{"compound": "orthorhombic CsRbPb2Cl3IBr2", "space_group": "Pmm2", "method": "rev-vdW-DF2", "remark": "doubtful: it includes the strain energy of another functional's geometry", "ΔE_mix vs. Pmm2 Cs2Pb2Cl3IBr2 and Pmm2 Rb2Pb2Cl3IBr2 [meV/atom]": 1.062}